With DFT-r2SCAN, we obtain for CaPtIn5 (space group P4/mmm, tetragonal) a minimum Pt–In interatomic distance of 2.80 Å, a shortest In–In distance of 3.03 Å and a minimum Ca–In interatomic distance of 3.25 Å.